ordered Hf₀.₅Zr₀.₅O₂ (Pc), O-site C complexed with O-site F, polar orthorhombic phase, Hf and Zr in alternate (001) planes, charge -2, spin 1/2, on the O site with 1 Hf and 2 Zr at a mean 2.11 Å and the O site with 2 Hf and 2 Zr at a mean 2.19 Å, about C1 symmetry, nucleus: O with 2 Zr at 2.01 to 2.20 Å and 1 Hf at 2.08 Å, 2.2 Å from the atom with the most spin by r²SCAN on HSE06 geometries (remark: in a test radical the isotropic part was over 25% off the all-electron value) -> isotropic hyperfine parameter a for ¹⁷O -9.57 MHz, anisotropic ¹⁷O hyperfine coupling constant b (A∥ = a + 2b) -3.64 MHz
m-HfO₂, O-site S complexed with Hf-site Ti, charge -1, spin 1/2, on the O site with 3 Hf at a mean 2.08 Å, about C1 symmetry, nucleus: O with 3 Hf at 2.04 to 2.12 Å, 2.97 Å from the atom with the most spin by PBEsol on HSE06 geometries -> isotropic hyperfine parameter a for ¹⁷O -8.95 MHz, anisotropic ¹⁷O hyperfine coupling constant b (A∥ = a + 2b) -1.60 MHz, ¹⁷O quadrupolar coupling constant CQ 2.29 MHz, ∫(ρ↑ − ρ↓) dV over the atom's Voronoi cell 0.015 electrons
MgO, O-site F complexed with O-site F, charge +1, spin 1/2, about D2h symmetry, nucleus: O with 6 Mg at 2.09 to 2.14 Å, 2.09 Å from the atom with the most spin, mean of 4 alike by DD-PBE0 on HSE06 geometries (remark: this charge is never the stable one) -> isotropic hyperfine parameter a for ¹⁷O -82.7 MHz, anisotropic ¹⁷O hyperfine coupling constant b (A∥ = a + 2b) -3.23 MHz, ∫(ρ↑ − ρ↓) dV over the atom's Voronoi cell 0.036 electrons
bixbyite Y₂O₃, Y-site Cu, charge +1, spin 1/2, on the Y site with 6 O at a mean 2.28 Å, about C1 symmetry, nucleus: O with 1 Cu at 1.91 Å and 3 Y at 2.35 to 2.74 Å, 3.05 Å from the atom with the most spin by PBEsol on HSE06 geometries -> isotropic hyperfine parameter a for ¹⁷O -4.33 MHz, anisotropic ¹⁷O hyperfine coupling constant b (A∥ = a + 2b) -10.8 MHz, ¹⁷O quadrupolar coupling constant CQ -7.06 MHz, ∫(ρ↑ − ρ↓) dV over the atom's Voronoi cell 0.073 electrons
zircon-type ZrSiO₄, oxygen divacancy, charge +1, spin 1/2, about C2v symmetry, nucleus: O with 1 Si at 1.65 Å and 2 Zr at 2.15 to 2.29 Å, 1.65 Å from the atom with the most spin, mean of 2 alike by HSE06 -> isotropic hyperfine parameter a for ¹⁷O -1.98 MHz, anisotropic ¹⁷O hyperfine coupling constant b (A∥ = a + 2b) -4.59 MHz, ¹⁷O quadrupolar coupling constant CQ -2.59 MHz, asymmetry parameter of the electric-field-gradient (EFG) tensor 0.34, ∫(ρ↑ − ρ↓) dV over the atom's Voronoi cell 0.027 electrons, p-projected spin magnetization within the atom's PAW sphere 0.019 electrons
HfSiO₄ (I4₁/amd), Hf-site La complexed with Hf-site Y, charge 0, spin 1, about C1 symmetry, nucleus: O with 1 Si at 1.66 Å and 2 Hf at 2.18 to 2.29 Å, 2.26 Å from the atom with the most spin by HSE06 (remark: the defect's images may have set the spin's place) -> isotropic hyperfine parameter a for ¹⁷O -26.2 MHz, anisotropic ¹⁷O hyperfine coupling constant b (A∥ = a + 2b) -27.4 MHz, ¹⁷O quadrupolar coupling constant CQ 4.02 MHz, asymmetry parameter of the electric-field-gradient (EFG) tensor 0.83, ∫(ρ↑ − ρ↓) dV over the atom's Voronoi cell 0.326 electrons, l = 0 projected spin population in the atom's PAW sphere 0.009 electrons
θ-Al₂O₃ (C2/m), O-site F complexed with the H interstitial, charge +1, spin 1/2, on the O site with 3 Al at a mean 1.83 Å, about C1 symmetry, nucleus: O with 3 Al at 1.77 to 1.87 Å, 2.28 Å from the atom with the most spin by r²SCAN on HSE06 geometries (remark: this charge is never the stable one; in a test radical the isotropic part was over 25% off the all-electron value) -> isotropic hyperfine parameter a for ¹⁷O -36.6 MHz, anisotropic ¹⁷O hyperfine coupling constant b (A∥ = a + 2b) -6.51 MHz
BN (F4̄3m), N-site O complexed with the H interstitial, charge +1, spin 1/2, about C3v symmetry, nucleus: O with 1 H at 1.14 Å and 3 B at 1.58 Å, part of the defect, 1.14 Å from the atom with the most spin by HSE06 (remark: this charge is never the stable one) -> isotropic hyperfine parameter a for ¹⁷O -181 MHz, anisotropic ¹⁷O hyperfine coupling constant b (A∥ = a + 2b) -42.7 MHz, ¹⁷O quadrupolar coupling constant CQ 2.36 MHz, asymmetry parameter of the electric-field-gradient (EFG) tensor 0.00, ∫(ρ↑ − ρ↓) dV over the atom's Voronoi cell 0.229 electrons, l = 0 projected spin population in the atom's PAW sphere 0.020 electrons
monoclinic ZrO₂, Zr-site Sr complexed with Zr-site Ta, charge 0, spin 1/2, about C1 symmetry, nucleus: O with 1 O at 2.09 Å and 4 Zr at 2.22 to 2.47 Å, 2.09 Å from the atom with the most spin by DD-PBE0 on HSE06 geometries (remark: this charge is never the stable one) -> isotropic hyperfine parameter a for ¹⁷O -75.0 MHz, anisotropic ¹⁷O hyperfine coupling constant b (A∥ = a + 2b) -69.8 MHz, ¹⁷O quadrupolar coupling constant CQ -6.51 MHz, ∫(ρ↑ − ρ↓) dV over the atom's Voronoi cell 0.430 electrons
rutile TiO2 (P42/mnm), Os on Ti's site, charge -1, spin 1/2, about C2h symmetry, nucleus: O with 2 Ti at 1.89 to 1.95 Å and 1 Os at 2.02 Å, 2.02 Å from the atom with the most spin, mean of 2 alike by DD-PBE0 on HSE06 geometries -> isotropic hyperfine parameter a for ¹⁷O -1.34 MHz, anisotropic ¹⁷O hyperfine coupling constant b (A∥ = a + 2b) -6.71 MHz, ¹⁷O quadrupolar coupling constant CQ -3.48 MHz, ∫(ρ↑ − ρ↓) dV over the atom's Voronoi cell 0.048 electrons
α-quartz SiO₂ (P3₂21), O-site S complexed with an O vacancy defect, charge -1, spin 1/2, about C1 symmetry, nucleus: O with 2 Si at 1.60 to 1.62 Å, 3.17 Å from the atom with the most spin by PBEsol on HSE06 geometries (remark: a lower, rearranged state exists) -> isotropic hyperfine parameter a for ¹⁷O -23.1 MHz, anisotropic ¹⁷O hyperfine coupling constant b (A∥ = a + 2b) -1.42 MHz, ¹⁷O quadrupolar coupling constant CQ -5.29 MHz, ∫(ρ↑ − ρ↓) dV over the atom's Voronoi cell 0.032 electrons
Si₂N₂O (Cmc2₁), Si-site Al complexed with O on the N site, charge +1, spin 1/2, about C1 symmetry, nucleus: O with 2 Si at 1.60 to 1.64 Å, 2.65 Å from the atom with the most spin by DD-PBE0 on HSE06 geometries -> isotropic hyperfine parameter a for ¹⁷O -12.2 MHz, anisotropic ¹⁷O hyperfine coupling constant b (A∥ = a + 2b) -4.75 MHz, ¹⁷O quadrupolar coupling constant CQ -5.22 MHz, ∫(ρ↑ − ρ↓) dV over the atom's Voronoi cell 0.024 electrons
rutile GeO₂ (P4₂/mnm), O-site N complexed with O-site N, charge -1, spin 1/2, about C1 symmetry, nucleus: O with 3 Ge at 1.85 to 1.91 Å, 2.71 Å from the atom with the most spin by DD-PBE0 on HSE06 geometries -> isotropic hyperfine parameter a for ¹⁷O -3.28 MHz, anisotropic ¹⁷O hyperfine coupling constant b (A∥ = a + 2b) -2.53 MHz, ¹⁷O quadrupolar coupling constant CQ 7.54 MHz, ∫(ρ↑ − ρ↓) dV over the atom's Voronoi cell 0.012 electrons
rutile SnO₂ (P4₂/mnm), O-site F complexed with O-site N, charge +1, spin 1/2, about C2v symmetry, nucleus: O with 3 Sn at 2.01 to 2.06 Å, 3.27 Å from the atom with the most spin, mean of 2 alike by r²SCAN on HSE06 geometries (remark: in a test radical the isotropic part was over 25% off the all-electron value) -> isotropic hyperfine parameter a for ¹⁷O 1.52 MHz, anisotropic ¹⁷O hyperfine coupling constant b (A∥ = a + 2b) 0.22 MHz
beta-Ga2O3 (C2/m), Li on Ga's site next to Ti on Ga's site, charge +2, spin 3/2, on the Ga site with 4 O at a mean 1.84 Å and the Ga site with 6 O at a mean 2.00 Å, about Cs symmetry, nucleus: O with 1 Li at 1.93 Å and 2 Ga at 2.03 Å, with the most spin by r²SCAN on HSE06 geometries (remark: the ground state is unsure; in a test radical the isotropic part was over 25% off the all-electron value) -> isotropic hyperfine parameter a for ¹⁷O -34.2 MHz, anisotropic ¹⁷O hyperfine coupling constant b (A∥ = a + 2b) -42.8 MHz